{"formula": "Co₂Pt₂PdNi", "sg": "P4mm, no. 99", "case": "-0.75% (001) biaxial strain", "xc": "DFT (LDA)", "magnetic moment [μB/atom]": 0.88}